{"formula": "rutile F2Mg", "case": "uniaxial [110] strain of +1.6%", "xc": "DFT-PBE", "mean transverse strain [%]": -0.230}
{"formula": "AlAs2Ga2P", "sg": "P3m1, No. 156", "case": "uniaxial [0001] strain of -1.2%", "xc": "DFT-PBE", "mean transverse strain [%]": 0.225}
{"formula": "CdHgS2", "sg": "P3m1, No. 156", "case": "uniaxial [11-20] strain of -2%", "xc": "DFT-PBEsol", "mean transverse strain [%]": 0.732}
{"formula": "CrHf3Mo2N6", "sg": "P3m1, No. 156", "case": "uniaxial [11-20] strain of -1%", "xc": "DFT-PBEsol", "remark": "not the ground state", "mean transverse strain [%]": 0.209}
{"formula": "Fe3GeZr2", "sg": "P6_3/mmc, No. 194", "case": "uniaxial [0001] strain of +2%", "xc": "DFT-PBE", "mean transverse strain [%]": -0.403}
{"formula": "SeTe3W2", "sg": "P3m1, No. 156", "case": "uniaxial [1-100] strain of -3%", "xc": "rev-vdW-DF2", "mean transverse strain [%]": 0.580}
{"formula": "BaFe2S4", "sg": "I4/m, No. 87", "case": "uniaxial [001] strain of -1%", "xc": "DFT (LDA)", "mean transverse strain [%]": 0.186}
{"formula": "wurtzite ZnO", "sg": "P63mc", "case": "+1.6% uniaxial strain along [1-100]", "xc": "DFT-PBE", "mean transverse strain [%]": -0.560}
{"formula": "AuBiCuSn", "sg": "P2/m, No. 10", "case": "uniaxial [010] strain of -1.6%", "xc": "DFT-PBE", "remark": "doubtful", "mean transverse strain [%]": 0.659}
{"formula": "AlB2-type B2Nb", "case": "uniaxial [1-100] strain of +1.5%", "xc": "DFT-r2SCAN", "mean transverse strain [%]": -0.339}
{"formula": "Ba2HfO6Zr", "sg": "P4/mmm, No. 123", "case": "uniaxial [110] strain of -0.5%", "xc": "DFT-PBEsol", "mean transverse strain [%]": 0.131}
{"formula": "Mo2S3Se", "sg": "P3m1, No. 156", "case": "uniaxial [1-100] strain of +1.5%", "xc": "PBE+D3(BJ)", "mean transverse strain [%]": -0.267}